DFT results

compound & space group & system & functional & remark & change in the rigid work of separation per In atom (from the pure crystal's) [eV] & peak traction (in rigid separation, estimated at r2SCAN's peak opening) [GPa] & relative change in the peak traction (from the pure crystal's, estimated at r2SCAN's peak opening) [%] \\
\hline
tetragonal MoSi2 (molybdenum disilicide) & I4/mmm & (001) cleavage through a layer of substitutional In on Si sites, C11b structure with 2.44 In atoms per nm² (equivalently 1 per 4 2D primitive cells), neutral cell, separation between planes 1.33 Å apart, both cleavage faces terminated by Si & r²SCAN+rVV10 on r²SCAN geometries & not checked against measurements & -1.64 & 31.0 & -14.7 \\